* RhCo6Ni [Pm]: PBEsol mean distance from the Rh site to its 12 nearest neighbours 2.516 Å